DFT results

crystal, space group, case, functional, remark, result
4H-SiC, P63mc, "Ag on Si's site, 4H polytype, hexagonal (h) Si site, charge -1, 2 unpaired electrons, no free-carrier scattering, 1e20 defects/cm³", HSE06 (partly with r2SCAN force constants) + T-matrix and Boltzmann transport, "the same calculation in r2SCAN missed its lab check on dopants that give free carriers; the defect's scattering is probably a little low; leaves out scattering by the defect's spin or reorientation; rough, as its electronic state depends on the k-points; the force constants are rough", defect contribution to the mean phonon scattering rate at 2 THz 3.6 ns⁻¹; defect contribution to the mean phonon scattering rate at 3 THz 220 ns⁻¹; defect contribution to the mean phonon scattering rate at 4 THz 390 ns⁻¹; defect contribution to the mean phonon scattering rate at 6 THz 230 ns⁻¹; defect contribution to the mean phonon scattering rate at 8 THz 180 ns⁻¹; defect contribution to the mean phonon scattering rate at 12 THz 160 ns⁻¹
IGZO, R3m, "chromium-for-zinc substitution, ordered structure, charge state +2, 2 unpaired electrons, free-carrier scattering neglected, defect concentration 1 × 10²⁰ cm⁻³", HSE06 (partly with r2SCAN force constants) + T-matrix and Boltzmann transport, "the same calculation in r2SCAN missed its lab check on dopants that give free carriers; the defect's scattering is probably a little low; leaves out scattering by the defect's spin or reorientation; the real, disordered material conducts heat much less well", defect contribution to the mean phonon scattering rate at 0.5 THz 0.019 ns⁻¹; defect contribution to the mean phonon scattering rate at 1 THz 0.44 ns⁻¹; defect contribution to the mean phonon scattering rate at 1.5 THz 3.8 ns⁻¹
beta-gallia, -, "sodium-for-gallium substitution, octahedral Ga site, neutral charge state, defect concentration 1 × 10²⁰ cm⁻³", r2SCAN + T-matrix and Boltzmann transport, "this method missed its lab check; the longest shear waves are probably too slow; rough, as an atom is too loosely held to be harmonic", defect contribution to the mean phonon scattering rate at 1 THz 230 ns⁻¹
ZnTe, F-43m, "vacancy on Te's site, charge +2, no free-carrier scattering, 1e20 defects/cm³", PBEsol (partly with r2SCAN force constants) + T-matrix and Boltzmann transport, the same calculation in r2SCAN missed its lab check on dopants that give free carriers; the defect's scattering is probably a little low; a lower structure may have been missed; this charge state may not be the stable one, defect contribution to the mean phonon scattering rate at 0.5 THz 1.3 ns⁻¹; defect contribution to the mean phonon scattering rate at 1 THz 40 ns⁻¹; defect contribution to the mean phonon scattering rate at 1.5 THz 95 ns⁻¹; defect contribution to the mean phonon scattering rate at 2 THz 100 ns⁻¹
cubic boron monoarsenide, F-43m, "yttrium-for-boron substitution, q = +2, Y relaxed off-site, no electron–phonon scattering, defect density 1e20 cm⁻³", HSE06 (partly with r2SCAN force constants) + T-matrix and Boltzmann transport, "the same calculation in r2SCAN missed its lab check on dopants that give free carriers; rough, as its electronic state depends on the k-points; the force constants are rough", defect contribution to the mean phonon scattering rate at 1.5 THz 9.1 ns⁻¹; defect contribution to the mean phonon scattering rate at 2 THz 380 ns⁻¹; defect contribution to the mean phonon scattering rate at 3 THz 79 ns⁻¹; defect contribution to the mean phonon scattering rate at 4 THz 140 ns⁻¹; defect contribution to the mean phonon scattering rate at 6 THz 110 ns⁻¹; defect contribution to the mean phonon scattering rate at 8 THz 120 ns⁻¹